When the band of the Al-C stretch of CH3 bonded to Al (mixed with the skeletal bend at Al bonded to C and three O; rock of CH3 bonded to Al; one mode per cell) at the reacting site before the step O-AlMe(OiPr)* + H2O → O-Al(OH)(OiPr)* + CH4 (earlier: AlMe2(OiPr) monomer binds at O-H and loses Me as CH4) on amorphous InGaZnO4 with 6.9 OH per nm² (1.2 nm² cell) is calculated with rev-vdW-DF2 (remark: such values missed their lab check in r2SCAN+rVV10; one small patch, and a learned potential made the glass), the harmonic normal-mode frequency is 665 cm⁻¹. When the etch step (*O)3Si(OH) + HF(g) → (*O)2SiF(OH) + *OH (HF breaking the Si-O back bond) on amorphous SiO2 surface bearing 1.4 free OH groups per square nanometer (at the Si that starts bonded to O at 1.62, O at 1.63, O at 1.65 and O at 1.66 Å, whose 1.66 Å bond breaks, 1.45 nm² cell) is calculated with transition-state theory on HSE06-D3(BJ)//r2SCAN+rVV10 with a ωB97M-V cluster correction (remark: r2SCAN+rVV10 missed its lab check on barriers; one patch of a glass that a learned potential made; one site of one small amorphous model; the surface is metastable, as it has a lower form), the log10 of the rate constant in s⁻¹ for passage from the adsorbed state through the TS at 25 °C is -1.3, the log10 of the rate constant in s⁻¹ for passage from the adsorbed state through the TS at 250 °C is 4.3 and the log10 of the rate constant in s⁻¹ for passage from the adsorbed state through the TS at 600 °C is 7.2. We ran rev-vdW-DF2 on H2_ads + Br_ads -> HBr_ads + H_ads on HfN(100) (mixed Hf/N-terminated) (remark: this method missed its lab check; a lower path, on which other bonds change too, may exist; freeing the products takes more than this barrier; the path's real top is probably higher; probably too high; only an estimate, as no saddle converged; a reactant or product has no intact minimum) and found that its Ea relative to separately adsorbed reactants is 1.92 eV. We ran LAK on r2SCAN geometries on an O atom (bonded to 2 Ga and 2 Zn; 2.97 Å from the defect) at an O vacancy holding one H (charge +1; as H on metal; the missing O was bonded to 2 Ga and 1 Zn; nearest metals Ga at 1.8 Å, Zn at 2.0 Å, Ga at 2.8 Å, Zn at 3.3 Å and Ga at 3.5 Å) in amorphous indium gallium zinc oxide with an atomic ratio of In:Ga:Zn = 1:3:2 (remark: such values missed their lab check; a learned potential made the glass; includes a lasting rearrangement of the glass) and found that its C_Q(¹⁷O) is -2.17 MHz. We ran r2SCAN on C_O with an additional H near the a-SiO2/a-InGaZnO4 interface, model 2 (1.9 Å into the amorphous InGaZnO4 from interface 1) (remark: one site in one model; includes a wider rearrangement of the stack; an unsure charge correction; the passivant doesn't stay bonded at the defect; binding against interstitial H probably comes from the glass's unlike sites, not an attraction; its depth differs with its charge; not checked against measurements) and found that its Eb (positive if bound) vs. interstitial H 5.0 Å into amorphous InGaZnO4, EF at mid-gap of amorphous InGaZnO4 is 0.23 eV. When GeH4 on bare beta-Si3N4(0001) (coverage 0.67 per nm², intact) is calculated with ωB97M-V//r2SCAN+rVV10 (remark: not checked against measurements; the surface is metastable, as it has a lower form; at best metastable, as a reacted form is lower in r2SCAN+rVV10), the energy of adsorption, negative when adsorption is favorable is -0.97 eV. When the (F_{O}–F_{O}) defect complex in theta-alumina (charge -1, spin 1/2, on the O site with 3 Al at a mean 1.83 Å and the O site with 3 Al at a mean 1.79 Å, about C1 symmetry, nucleus: Al with 3 O at 1.79 to 1.85 Å and 1 Al at 2.46 Å, 2.46 Å from the atom with the most spin) is calculated with DD-PBE0 on HSE06 geometries, the quadrupole coupling constant CQ(²⁷Al) is 13.1 MHz and the net spin within the atom's Voronoi cell is 0.157 electrons. We ran r2SCAN on an O atom (neighbours Ga at 1.86 Å (which has 4 O), Ga at 1.93 Å (3 O), Ga at 1.94 Å (5 O); 2.71 Å from the defect) at an O vacancy holding one H (charge 0; as H on metal; the missing O was bonded to 2 Ga and 1 Zn; nearest metals Ga at 1.6 Å, Zn at 2.1 Å, Ga at 2.8 Å, Ga at 3.1 Å and Ga at 3.2 Å) in amorphous gallium zinc oxide with an atomic Ga:Zn ratio of 5:1 (remark: a learned potential made the glass; this form is never the stable one in HSE06) and found that its s-projected atomic spin population (PAW sphere) is 0.011 electrons and its spin-up minus spin-down p occupancy of the atom's PAW sphere is 0.059 electrons. When an O atom (bonded to 1 In and 2 Ga; 2.72 Å from the defect) at interstitial H (charge -1; as H on metal; nearest metals In at 1.7 Å, In at 3.0 Å, Ga at 3.1 Å, Ga at 3.3 Å and Ga at 3.6 Å) in amorphous indium gallium zinc oxide with an atomic ratio of In:Ga:Zn = 2:3:1 is calculated with HSE06 on r2SCAN geometries (remark: such values missed their lab check; a learned potential made the glass; usually not the lowest form at this charge), the C_Q(¹⁷O) is 5.83 MHz. When interstitial Rh in amorphous GeSe (mean over cells' lowest sites) is calculated with PBEsol on r2SCAN geometries (remark: not checked against measurements; a learned potential made the glass; charge or spin leaves the guest in some cells; an electronic state is unsure), the (+/-) thermodynamic transition level above the valence band edge is 0.42 eV. When rock salt Al0.75Sc0.25N with Be on 8.33% of the cation sites and O on 8.33% of the anion sites (stress-free, one quasi-random Al32Sc12Be4N44O4 cell) is calculated with r2SCAN+rVV10, the ECN(Al) is 5.8, the mean bond length around Al is 2.043 Å, the ECN(Sc) is 5.9, the mean bond length around Sc is 2.147 Å, the ECN(Be) is 3.0 and the mean bond length around Be is 1.741 Å. We ran r2SCAN on the (Zn_{Ga}–Be_{i}) defect complex in wurtzite gallium nitride (charge +1, Cs symmetry, local vibrational mode: the highest of 7) and found that its mode frequency (harmonic) is 889 cm⁻¹. When HfAu3 (No. 59) ((100) top surface, current in that plane and perpendicular to [001], single crystal with fully diffuse surfaces, with the a axis shorter than b) is calculated with r2SCAN + a Boltzmann size-effect model (remark: not checked against measurements; its bulk resistivity comes from a calculation that missed its lab check), the film resistivity ρ at t = 5 nm, T = 295 K is 24.1 μΩ cm, the film resistivity ρ at t = 10 nm, T = 295 K is 19.4 μΩ cm and the film resistivity ρ at t = 20 nm, T = 295 K is 16.8 μΩ cm. We ran rev-vdW-DF2 on the reaction H2* → 2 H* on Al-terminated γ-TiAl(110) precovered with 11.0 Cl per nm² (1.37 nm² cell) (remark: the layer has a lower arrangement that the search missed; the barrier may be too high, as the path starts above the reactants' lowest state; the surface itself rearranges; counts from the reactant's rearranged layer; the top may be too high, as its layer is in a higher form than the reactant's; may include a further rebuilding of the surface; the layer is metastable; the saddle is mainly another motion than the bond's breaking) and found that its H–H distance at the transition state (breaking bond) is 0.78 Å, its imaginary frequency of the transition state (magnitude, rigid slab) is 429 cm⁻¹, its q_ads(TS), net Bader charge is -0.07 e and its zero-point vibrational energy correction to the forward reaction barrier is 0.04 eV. We ran HSE06 at r2SCAN's lattice on the (O_{P}–Si_{Ga}) defect complex in zinc-blende gallium phosphide (No. 216) (charge 0, Cs symmetry, local vibrational mode: the highest of 6, shared by the defect's Si and O) and found that its harmonic mode frequency ω (64-site supercell, Brillouin zone sampled at one point) is 900 cm⁻¹. When an ordered monolayer of the phosphonic acid C8H19O3P (R-PO(OH)2 → RPO3H* + H*, R = octyl, H* on a surface anion) on clean hexagonal La2O3(0001) (2.99 molecules per nm², 2 per cell) is calculated with rev-vdW-DF2 (remark: this kind of calculation missed its lab check; such tilts were far too large; protons moved, so the layer isn't quite the equation's product; includes a rearrangement of the surface), the mean θ_tilt (tail axis to surface normal) is 58 degrees.